Calculated properties

- GaN (space group P6₃mc), T2-type planar fault (I3) lying on (0001), image separation of 52 Å: HSE06 on r2SCAN geometries calculated Eg without the fault 3.214 eV